1. HfTiNbSe6 [R3]: LDA (VWN) (remark: doubtful: it includes the strain energy of another functional's geometry) Hf₂NbSe₆–Ti₂NbSe₆ mixing energy (R3̄ endmembers as reference) 7.586 meV/atom